[HSE06 hybrid DFT] 4H-SiC (P63mc), vanadium (V, which isn't a vacancy) on Si's site, 4H polytype, charge -1, spin 1, on the quasi-cubic site of Si, about C3v symmetry, nucleus: Si with 4 C at 1.88 to 1.90 Å, 4.39 Å from the atom with the most spin, mean of 3 alike (remark: the isotropic part lacks core polarization): Si-29 contact hyperfine constant = -0.73 MHz, anisotropic HF interaction constant b for ²⁹Si (defined by A∥ = a + 2b) = -0.18 MHz